## InGaZnO4, recoiling O atom, layered, Ga/Zn-ordered structure, axes b < a < c, bonded to 1 Ga and 3 In, 182-atom cell at 0 K, kicked about 3° off [-100], 28° from pointing at a bonded neighbour, on a line that passes 1.1 Å from the In atom 2.0 Å ahead, one trajectory after a recoil of 22.6 eV
HSE06 on r2SCAN geometries results
remark: not checked against measurements; may depend on the k-points and the cell's size
total formation energy of the relaxed residual defects: 5.92 eV